Relaxed structures from a DFT study of interstitial O near the interface of SiO2 on Si(001)

They can include metastable forms and reference structures, such as a clean host or a free molecule. Learned potentials proposed many of the starting structures, and made any amorphous part.

A periodic cell (H12O173Si332), relaxed in HSE06:
517
Lattice="12.1738 12.1738 0 -12.1738 12.1738 0 -0.3008 0.1299 29.8115" pbc="T T T"
O 0.962 8.33 0.025
O 0.963 20.501 0.03
O 5.973 6.082 0.13
Si -2.811 11.258 0.129
Si 9.364 11.261 0.131
O 5.971 18.24 0.12
O -8.365 13.546 0.243
O 3.816 13.548 0.252
Si 2.456 8.953 0.414
Si 2.457 21.125 0.418
O -1.745 10.114 0.509
O -1.749 22.286 0.511
Si 4.482 5.56 0.643
Si -0.452 7.684 0.65
Si -5.054 10.563 0.645
Si -9.916 13.094 0.563
Si 2.263 13.096 0.569
Si 4.483 17.725 0.646
Si -4.718 6.615 0.684
Si 7.123 10.571 0.654
Si -6.886 14.086 0.71
Si 5.295 14.087 0.72
Si -4.714 18.798 0.693
Si -0.452 19.856 0.653
Si -0.273 3.91 0.764
Si -0.273 16.082 0.765
Si -2.618 3.293 0.926
Si -2.619 15.467 0.925
O -2.314 12.5 1.018
O 9.863 12.5 1.024
Si -9.857 10.979 1.701
Si 2.322 10.979 1.702
Si 3.51 7.345 1.83
Si 3.514 19.511 1.832
Si -4.98 8.581 1.938
Si -1.265 9.436 1.942
Si -6.067 12.245 1.935
Si -1.267 21.609 1.944
Si 1.11 2.432 1.969
Si -0.079 5.876 2.002
Si 7.203 8.594 1.954
Si 6.115 12.25 1.951
Si 1.114 14.608 1.973
Si -0.078 18.047 2.004
Si -3.765 4.975 2.059
Si -7.363 15.91 2.066
Si 4.819 15.91 2.079
Si -3.766 17.149 2.058
Si -2.523 13.571 2.237
Si 9.654 13.574 2.24
Si -6.856 8.003 3.248
Si 5.312 8.019 3.243
Si 0.518 10.416 3.183
Si -8.006 11.555 3.157
Si 4.172 11.56 3.165
Si 0.514 22.586 3.185
Si 2.914 3.143 3.322
Si 1.76 6.647 3.269
Si -3.144 9.072 3.327
Si 2.919 15.317 3.329
Si 1.763 18.814 3.271
Si -1.929 5.559 3.405
Si 9.039 9.093 3.351
Si -4.381 12.854 3.441
Si -5.548 16.461 3.41
Si 6.638 16.459 3.425
Si -1.931 17.733 3.404
Si -0.596 1.779 3.464
Si 7.802 12.862 3.458
Si -0.597 13.952 3.461
Si 5.967 6.185 4.63
Si 1.125 8.551 4.557
Si -7.434 9.795 4.633
Si 4.749 9.806 4.644
Si -3.757 10.933 4.649
Si -8.638 13.393 4.564
Si 3.542 13.397 4.574
Si 1.121 20.717 4.556
Si -1.303 3.678 4.701
Si 2.353 4.919 4.725
Si -6.187 6.178 4.653
Si 8.439 10.96 4.687
Si -0.053 12.108 4.735
Si -1.306 15.85 4.698
Si 2.362 17.092 4.734
Si -0.056 24.28 4.737
Si -2.524 7.346 4.777
Si -4.993 14.653 4.779
Si 7.199 14.659 4.803
Si -2.526 19.516 4.778
Si 4.185 5.535 6.037
Si -0.651 7.975 6.032
Si 2.926 9.163 5.986
Si -5.594 10.356 6.009
Si 6.592 10.369 6.026
Si -1.939 11.511 6.006
Si -10.4 12.782 6.023
Si 1.776 12.792 6.03
Si -6.858 14.006 6.02
Si 5.326 14.012 6.032
Si 0.513 16.48 6.048
Si -4.406 18.918 6.039
Si -0.651 20.14 6.036
Si 2.923 21.324 5.982
Si 0.513 4.307 6.05
Si -4.378 6.735 6.068
Si 10.257 11.554 6.062
Si -3.133 15.24 6.058
Si 9.061 15.248 6.087
Si 4.197 17.703 6.051
Si -2.574 13.342 7.316
Si 1.13 2.455 7.367
Si -3.748 4.904 7.42
Si -0.075 6.137 7.394
Si 3.562 7.357 7.382
Si -4.974 8.559 7.414
Si 7.202 8.557 7.417
Si -1.295 9.761 7.426
Si -9.829 10.961 7.381
Si 2.355 10.976 7.39
Si -6.217 12.181 7.366
Si 5.983 12.2 7.386
Si 9.664 13.404 7.404
Si 1.121 14.636 7.376
Si -7.425 15.851 7.37
Si 4.764 15.851 7.394
Si -3.802 17.078 7.369
Si -0.077 18.299 7.402
Si 3.563 19.526 7.389
Si -1.299 21.925 7.428
Si -0.764 13.958 8.627
Si -0.687 1.859 8.745
Si 2.938 3.079 8.737
Si 1.749 6.733 8.75
Si -8.021 11.566 8.746
Si -4.387 12.792 8.713
Si 7.82 12.815 8.739
Si -5.61 16.444 8.741
Si -1.971 17.713 8.683
Si -1.904 5.525 8.751
Si -6.785 7.938 8.776
Si 5.383 7.941 8.769
Si -3.133 9.147 8.772
Si 0.528 10.419 8.77
Si 4.171 11.582 8.754
Si 2.944 15.258 8.759
Si 6.598 16.448 8.764
Si 1.754 18.899 8.764
Si -3.131 21.311 8.782
Si 0.523 22.567 8.763
Si -1.589 15.744 9.885
Si -0.094 0.051 10.116
Si -1.276 3.697 10.106
Si 2.368 4.904 10.108
Si -6.136 6.11 10.141
Si -2.516 7.316 10.134
Si 1.13 8.565 10.089
Si -7.389 9.768 10.117
Si 4.786 9.772 10.115
Si -3.743 11.002 10.093
Si 8.431 10.996 10.1
Si -0.085 12.267 10.115
Si -8.662 13.407 10.083
Si 3.569 13.43 10.1
Si -5.063 14.593 10.077
Si 7.238 14.638 10.118
Si 2.485 17.117 10.133
Si -6.194 18.267 10.124
Si -2.534 19.465 10.139
Si 1.13 20.727 10.096
O -0.366 15.902 10.931
Si 2.952 9.152 11.44
Si -1.918 11.639 11.444
Si -6.855 13.999 11.442
Si -3.271 15.235 11.414
Si 2.955 21.315 11.447
Si -3.105 3.108 11.468
Si 0.568 4.28 11.469
Si 4.166 5.501 11.513
Si -4.32 6.691 11.515
Si -0.68 7.941 11.454
Si -5.563 10.402 11.457
Si 6.609 10.401 11.459
Si 10.25 11.625 11.456
Si -10.457 12.83 11.482
Si 1.751 12.877 11.491
Si 5.4 14.029 11.452
Si 4.254 17.699 11.55
Si -4.365 18.85 11.499
Si -0.679 20.093 11.458
Si 0.893 16.54 11.718
Si -0.023 6.112 12.8
Si 3.536 7.357 12.844
Si -4.968 8.562 12.782
Si 7.19 8.55 12.775
Si -1.33 9.785 12.756
Si -9.836 10.966 12.765
Si 2.336 10.984 12.755
Si -6.172 12.231 12.821
Si 6.005 12.23 12.826
Si -2.482 13.5 12.786
Si 9.685 13.475 12.82
Si -7.37 15.818 12.839
Si -1.334 21.938 12.757
Si 1.187 2.489 12.888
Si -3.704 4.871 12.924
Si 4.846 15.818 12.871
Si -3.724 17.031 12.888
Si 0.041 18.35 12.89
Si 3.561 19.541 12.869
Si 1.338 14.655 13.022
Si -3.168 9.216 14.107
Si 0.511 10.339 14.077
Si -8.025 11.562 14.125
Si 4.15 11.565 14.124
Si -4.326 12.939 14.141
Si -3.177 21.368 14.1
Si 0.509 22.495 14.084
Si -0.672 1.904 14.21
Si -1.797 5.52 14.184
Si 1.745 6.705 14.238
Si -6.773 7.998 14.17
Si 5.379 7.984 14.154
Si 7.836 12.927 14.16
Si -0.647 14.107 14.184
Si -1.795 17.673 14.161
Si -9.121 15.199 14.281
Si -5.587 16.401 14.264
Si 6.612 16.404 14.294
Si 1.799 18.92 14.319
Si 3.164 15.18 14.392
Si -2.441 7.417 15.418
Si -3.788 11.085 15.419
Si 8.383 11.063 15.417
Si -0.084 12.174 15.396
Si -2.444 19.569 15.406
Si -0.088 24.323 15.409
Si -6.18 6.174 15.49
Si 1.064 8.555 15.541
Si -7.385 9.801 15.544
Si 4.785 9.792 15.533
Si -6.188 18.34 15.473
Si -1.231 3.719 15.633
Si 2.509 4.905 15.595
Si -8.573 13.288 15.615
Si -1.231 15.89 15.629
Si 2.544 17.082 15.643
Si 1.08 20.759 15.595
Si 3.652 13.253 15.674
Si -5.017 14.571 15.734
Si 7.172 14.564 15.761
Si -4.212 6.605 16.641
Si -4.218 18.765 16.631
Si 10.29 11.431 16.707
Si -1.873 11.452 16.701
Si -9.316 9.395 16.841
Si 2.845 9.356 16.804
Si -5.714 10.943 16.759
Si 6.465 10.919 16.764
Si -10.386 12.297 16.796
Si 1.79 12.277 16.8
Si -3.263 3.568 16.883
Si 0.696 4.335 16.931
Si -0.91 8.473 16.867
Si -3.273 15.73 16.871
Si 0.7 16.497 16.932
Si -0.919 20.63 16.872
Si 4.319 5.576 17
Si -6.63 13.225 16.99
Si 5.584 13.198 17.03
Si 4.341 17.772 17.039
O -3.857 5.079 17.111
O -3.87 17.239 17.101
O -1.418 9.972 17.226
O -1.443 22.122 17.236
O 2.321 10.816 17.308
O -9.803 10.868 17.343
O 0.396 5.788 17.597
O 0.404 17.945 17.612
H -7.372 16.52 17.695
H 4.84 16.557 17.749
O -4.314 7.639 17.897
H -2.118 12.331 17.875
H 10.043 12.314 17.876
O -4.31 19.79 17.895
O 3.097 8.422 18.139
O 1.076 3.378 18.198
O 6.908 10.143 18.151
O -5.268 10.17 18.15
O 1.265 12.933 18.194
O -10.927 12.974 18.172
O 1.06 15.512 18.183
O 3.106 20.627 18.171
O -2.928 3.125 18.424
O -0.827 7.856 18.375
O -2.947 15.282 18.413
O -0.842 20.007 18.377
Si 4.165 7.3 18.64
Si 4.174 19.502 18.665
Si -0.462 6.363 18.835
Si -5.119 8.695 18.804
Si 7.05 8.667 18.801
Si -0.473 18.516 18.838
O 5.56 8.066 18.95
Si 1.591 2.104 19.041
O -1.796 5.486 19.001
O -6.607 8.096 18.978
Si 1.593 14.256 19.041
O -1.807 17.635 18.983
Si -7.562 13.502 19.206
Si 4.616 13.497 19.22
O -8.972 14.346 19.236
O 3.205 14.341 19.228
Si -2.494 4.163 19.598
Si -2.504 16.316 19.587
O -7.844 12.012 19.818
O 4.323 12.008 19.828
O 3.736 6.719 20.118
O 3.738 18.911 20.136
O 0.42 6.361 20.166
O -4.309 8.84 20.188
O 7.852 8.82 20.191
O -6.541 14.286 20.19
O 5.617 14.291 20.215
O 0.396 18.512 20.177
O 0.786 1.981 20.44
O -3.763 4.644 20.443
O 0.792 14.147 20.444
O -3.765 16.802 20.442
O -1.406 3.42 20.492
O -1.409 15.575 20.475
H -10.036 11.002 20.607
H 2.125 11.013 20.623
O -6.087 17.902 20.798
O 6.084 17.904 20.807
H 2.411 7.978 21.085
O -3.44 11.147 21.148
O 8.73 11.141 21.136
Si -8.705 11.387 21.069
Si 3.461 11.389 21.08
O -1.579 13.047 21.145
O 10.587 13.052 21.132
O -4.172 13.633 21.095
O 7.994 13.627 21.092
H 2.409 20.125 21.076
Si -0.636 2.199 21.177
Si -0.631 14.369 21.177
Si 4.714 6.355 21.379
Si 4.717 18.534 21.394
Si -4.895 4.923 21.533
Si -4.042 9.699 21.531
Si 8.124 9.695 21.523
Si -5.623 14.193 21.515
Si 6.552 14.197 21.528
Si -4.899 17.091 21.528
Si 0.542 6.967 21.653
O 1.718 8.064 21.743
O -7.96 10.1 21.701
O 4.199 10.096 21.706
Si -3.054 12.616 21.666
Si 9.116 12.611 21.657
Si 0.532 19.136 21.654
O 1.706 20.236 21.722
O -0.847 7.67 22.056
O -5.451 15.686 22.109
O 6.736 15.689 22.116
O -0.854 19.842 22.06
O -7.112 7.697 22.219
O 5.056 7.695 22.201
O -8.82 12.524 22.218
O 3.359 12.527 22.228
O 4.011 5.232 22.297
O -5.447 9.81 22.304
O 6.718 9.813 22.294
O 4.01 17.409 22.306
O -2.984 9.02 22.52
O -2.99 21.197 22.517
O 0.789 5.7 22.626
Si -6.93 9.255 22.599
Si 5.238 9.251 22.593
O -6.315 13.254 22.648
O 0.791 17.877 22.634
O -0.397 2.646 22.712
O 5.866 13.26 22.666
O -0.395 14.832 22.708
O -4.392 5.824 22.779
O -4.397 17.99 22.776
O -2.206 4.56 23.21
Si -1.784 8.234 23.225
Si -7.839 13.314 23.22
Si 4.34 13.317 23.231
O -8.278 14.861 23.173
O 3.899 14.863 23.183
O -2.203 16.742 23.209
Si -1.792 20.41 23.227
O -3.131 12.715 23.28
O 9.045 12.707 23.272
Si 3.879 4.238 23.565
Si 3.88 16.414 23.574
Si -1.164 3.506 23.847
Si -1.162 15.686 23.846
Si -3.213 5.639 23.87
Si -3.218 17.814 23.869
O -2.427 7.026 24.097
O -2.441 19.205 24.098
Si 1.082 5.319 24.157
O -0.903 9.149 24.233
O -7.17 9.424 24.199
O 5.006 9.417 24.194
Si 1.083 17.495 24.165
O -0.909 21.322 24.235
O 2.462 4.518 24.266
O 2.462 16.693 24.275
O -0.869 12.413 24.483
O 11.303 12.407 24.481
Si -2.316 13.114 24.605
Si 9.856 13.107 24.601
O -0.078 4.328 24.713
O -7.935 12.64 24.696
O 4.242 12.639 24.705
O -0.078 16.505 24.717
O -7.13 16.699 24.657
O 5.044 16.704 24.665
O -2.057 2.518 24.755
O -2.055 14.698 24.755
O 1.146 6.671 25.019
O -10.476 11.994 24.98
O 1.698 11.998 24.983
O 1.149 18.847 25.027
O 4.801 7.054 25.159
O 4.798 19.233 25.164
O -3.772 5.108 25.28
O -3.773 17.282 25.28
Si -6.739 8.511 25.47
Si 5.436 8.506 25.467
O -5.116 8.499 25.633
O 7.058 8.498 25.634
Si -11.951 12.15 25.625
Si 0.224 12.152 25.628
Si -0.997 9.37 25.842
Si -9.089 12.281 25.775
Si 3.085 12.281 25.779
Si -0.998 21.544 25.845
Si 4.943 5.609 25.855
O -3.104 12.632 25.907
O 9.067 12.623 25.901
Si 4.944 17.789 25.861
O -2.584 9.412 26.119
O -2.585 21.587 26.125
O -0.245 10.741 26.306
O -0.245 22.914 26.307
Si 1.125 7.371 26.471
O 2.261 8.52 26.509
Si 1.126 19.547 26.477
O 2.261 20.698 26.515
O 0.317 1.303 26.59
O -0.302 8.127 26.632
Si -4.1 9.267 26.64
Si 8.073 9.267 26.643
O 0.317 13.476 26.597
O -0.303 20.302 26.634
O -8.868 11.01 26.74
O 3.304 11.007 26.741
O -5.895 17.899 26.741
O 6.283 17.907 26.742
Si -4.421 5.073 26.751
O 3.681 5.215 26.76
O -4.704 10.759 26.824
O 7.467 10.758 26.831
O -9.266 13.566 26.751
O 2.908 13.566 26.756
Si -4.422 17.245 26.751
O 3.685 17.394 26.77
O -7.362 8.989 26.889
O 4.81 8.985 26.885
Si -3.885 12.102 27.195
Si 8.288 12.102 27.195
O -4.71 15.727 27.205
O 7.461 15.732 27.209
Si -8.857 9.486 27.268
Si 3.315 9.482 27.264
Si -10.618 14.096 27.477
Si 1.557 14.097 27.481
O 1.748 3.542 27.634
O 1.394 6.197 27.572
O 1.746 15.718 27.631
O 1.397 18.374 27.579
Si 2.482 4.998 27.808
O -3.45 5.885 27.766
O -4.889 13.215 27.772
O 7.286 13.218 27.768
Si 2.482 17.171 27.813
O -3.456 18.058 27.77
O -4.01 8.477 28.044
O -4.011 20.65 28.046
O -2.849 11.729 28.376
O 9.325 11.733 28.378
Si -4.888 14.692 28.422
Si 7.287 14.693 28.424
Si -3.442 7.154 28.803
Si -3.443 19.328 28.807
O -9.168 9.39 28.855
O 3.005 9.386 28.851
O -10.903 13.386 28.905
O 1.276 13.391 28.912
H -0.178 4.272 29.165
H -6.139 10.478 29.213
H 6.033 10.485 29.226
H -0.177 16.445 29.166
O 3.165 5.173 29.268
O -1.919 7.426 29.345
O -6.285 14.766 29.254
O 5.894 14.764 29.262
O 3.161 17.333 29.276
O -1.918 19.597 29.346
O -3.627 14.99 29.377
O 8.552 14.989 29.377
